Q: What does r²SCAN give for the (1 0 0) surface of ordered W0.875Mo0.125 (Im-3m, no. 229) (top layer half a plane of W, then W3Mo)?
A: The specific surface energy is 4.18 J m-2.

Q: What does r²SCAN+rVV10 give for the (1 0 0) surface of AgNbO(SeO3)2 (Cmcm, no. 63) (top layer Se, then O)?
A: The specific surface energy is 0.31 J m-2.